We ran G0W0@r2SCAN on the barium molybdenum oxide Ba7Mo4O19 (C2/m, #12) and found that its electrons' onset of fast impact ionisation by G0W0 is 9.96 eV, its calculated band gap by G0W0, as the ionisation rates use it is 3.99 eV, its holes' onset of fast impact ionisation by G0W0 is 10.0 eV and its lifetime of electrons 15 eV above the conduction bottom by G0W0 is 1.35 fs. When the cesium sodium iodide Cs3Na2I5 (Immm, #71) is calculated with r2SCAN+rVV10, without spin-orbit coupling, over all directions, the electron effective mass is 0.34 electron masses. When ZrCu2Al5 (I4/mmm) is calculated with anisotropic Eliashberg theory in r2SCAN, the superconducting temperature by anisotropic Eliashberg theory in r2SCAN, with any correction for spin-orbit coupling is 0.0 K. We ran an optimally tuned hybrid with spin-orbit coupling on the rubidium tungsten oxide Rb2W2O7 (P21/c, #14) and found that its calculated band gap is 4.68 eV.